lautite (CuAsS), (001) surface, 8.0 Å film; PBE+D4 (remark: doubtful: it includes the strain energy of another functional's geometry); surface energy per unit area 1.25 J/m2
HfO2 (space group P42/nmc), (100) surface, 12.6 Å film; DFT-PBEsol (remark: doubtful: it includes the strain energy of another functional's geometry); surface energy per unit area 1.50 J/m2